First-principles data

When ScPb2SbO6 (Fm-3m) (+1.5% biaxial strain in the (001) plane) is calculated with DFT (PBEsol), the V/N is 13.5 Å³/atom. When ordered GaP0.5Sb0.5 (P-4m2, tetragonal) is calculated with DFT (PBEsol), the bulk elastic modulus is 65 GPa.